Simulation summary

r2SCAN-L gives Hf$_{3}$Ni$_{4}$Si$_{4}$ in Immm a DOS near E$_{F}$ (about ±0.4 eV) of 0.370 states/eV per atom.
HSE06 predicts that a (100)-oriented surface of CaZn$_{3}$Al in I4mm (8.3 Å thick) (remark: doubtful: it includes the strain energy of another functional's geometry) has a surface energy σ of 1.0 J/m^2.
HSE06 predicts that TmAl$_{3}$B$_{4}$O$_{12}$ in R32 (remark: doubtful) has a computed maximum gap around the Fermi energy of 4.618 eV.
PBEsol predicts that Cs$_{2}$CdPb in Cmcm has a formation energy per atom of -0.2 eV per atom.
r2SCAN predicts that Al substituting for Si (site 7 of 8) in Hf3Ti5Si8 in Pm (6.25% Al) has a DOS near E$_{F}$ (about ±0.4 eV) of 0.364 states/eV per atom.
r2SCAN predicts that S incorporated on the I sublattice in ordered CsBr$_{0.6}$I$_{0.4}$ in C2/m (substituted fraction x = 1/6) has a computed maximum gap around the Fermi energy of 2.862 eV and a computed energy separation between the highest filled and lowest empty states of 1.000 eV.
rVV10 predicts that a sheet of PdTa2Te6 in C2/m (1 layer) has an energy of cleavage of 0.5 J/m^2.
vdW-DF-C09 predicts that a (001)-oriented surface of LiBaGaP$_{2}$ in C2/m (8.3 Å thick) has a conduction band minimum below the vacuum level of 1.9 eV.
r2SCAN predicts that Zn2Ge2Sb3P in C2 has an average bond length from P to its 4 closest atoms of 2.372 angstrom and an average bond length from Sb to its 4 closest atoms of 2.640 angstrom.
HSE06 gives Mg2ZnSn5O8 in Pmm2 (remark: doubtful: it includes the strain energy of another functional's geometry) a formation energy referenced to the P4mm phases of Mg$_{3}$Sn$_{5}$O$_{8}$ and Zn$_{3}$Sn$_{5}$O$_{8}$ of 1.890 meV/atom.
MS1 predicts that the (110) surface of NbMo2Pt in Ama2 (10.2 Å film) has a workfunction of 4.3 eV.
PBEsol predicts that a (110)-oriented surface of TiNi$_{4}$ in I4/m (15.9 Å thick) has a surface energy σ of 2.8 J/m^2.
PET-OMat-S (machine-learned potential) predicts that CoNi in Pnma has a formation energy per atom of 0.0 eV per atom.
SevenNet-l3i5 (machine-learned potential) predicts that Y$_{2}$Sc$_{6}$Sb$_{7}$As in Imm2 has a polycrystalline transverse sound velocity of 2.165 km s⁻¹ and a Debye temperature derived from elastic moduli of 243.3 K.
PET-OMAD-S (machine-learned potential) predicts that Mg$_{2}$Sc$_{2}$Cu in I4/mmm (remark: without LO-TO splitting) has a highest phonon wavenumber at q = 0 (without LO–TO splitting) of 254 cm^-1.
r2SCAN+D3(BJ) predicts that H substituting for O (4-fold site) in In2Si2O7 in Fd-3m (1 in 28) has a substitution energy E$_{sub}$ of 6.0 eV.
PBEsol predicts that a neutral Zr self-interstitial in Zr$_{2}$C in P-3m1 (27-atom supercell, C-rich conditions) has a ΔE$_{f}$ of 5.9 eV.
PBEsol predicts that K$_{2}$SBrCl$_{5}$ in I4mm has a hole effective mass m$_{h}$* harmonically averaged over directions of 1.660 m₀, a highest zone-center phonon frequency of the computed cell of 351.3 cm^-1 and a formation energy referenced to the Fm-3m phases of K$_{2}$SCl$_{6}$ and K$_{2}$SBr$_{6}$ of 3.813 meV/atom.
r2SCAN predicts that Ti$_{2}$Se in C2/m has a formation energy per atom of -0.9 eV per atom.
HSE06 predicts that a neutral S-site vacancy in Pb$_{2}$CdSSe$_{2}$ in I4mm (supercell of 30 atoms) has a computed maximum gap around the Fermi energy of 0.920 eV and a computed energy separation between the highest filled and lowest empty states of 0.920 eV.
HSE06+D3 gives an ultrathin sheet of Sr$_{2}$SeBr$_{2}$ in R-3m (number of layers: 1) an energy of cleavage of 0.1 J/m^2.
r2SCAN predicts that Re substituting for Al in AlSb in F-43m (1 in 16) has an a of 6.172 angstrom, a mean distance between the dopant and its 4 nearest neighbours of 2.599 angstrom and a per-atom volume change ΔV/V$_{0}$ of -0.260 %.
mBEEF gives a (110)-oriented surface of ordered W$_{0.5}$Mo$_{0.5}$Al in P4mm (11.4 Å thick) a workfunction of 4.6 eV.
PBEsol predicts that a neutral Te-site vacancy (site 2 of 3) in MgZn$_{5}$S$_{3}$Te$_{3}$ in P3m1 (relative to the pure elements, supercell of 36 atoms) has a ΔE$_{f}$ of 2.6 eV.